{"compound": "O* on strained Rh(111) (ε = +0.6%)", "method": "the mean of r2SCAN and BEEF-vdW", "O adsorption energy at 1/4 ML [eV]": -1.95, "O adsorption energy from 1/4 to 1/2 ML [eV]": -1.59, "O adsorption energy from 1/2 to 1 ML [eV]": -0.759, "change in work function at 1/4 ML [eV]": 0.58, "upright O vibration at 1/4 ML [cm⁻¹]": 458, "energy of swapping the top two layers under oxygen [eV/atom]": 0.00}
{"compound": "oxygen adsorbed on V(110) with a subsurface Tc layer", "method": "HSE06 (VASP)", "O adsorption energy at 1/4 ML [eV]": -5.61, "O adsorption energy from 1/4 to 1/2 ML [eV]": -4.60, "change in work function at 1/4 ML [eV]": -0.19}